Calculated properties

Mg4NiBi2 (space group I4/mcm, tetragonal)
functional: r2SCAN meta-GGA
formation energy: -0.1 eV per atom

InCr2V2Te8 (space group Imm2, orthorhombic)
functional: r2SCAN+rVV10
formation energy: -0.5 eV per atom